Calculations on CaMg$_{2}$AsN (P4/mmm, tetragonal) with r²SCAN yield an elastic constant C$_{11}$ of 174 GPa, an elastic constant C$_{12}$ of 60.6 GPa, an elastic constant C$_{13}$ of 26.8 GPa, an elastic constant C$_{33}$ of 169 GPa, an elastic constant C$_{44}$ of 61.5 GPa and an elastic constant C$_{66}$ of 97.6 GPa.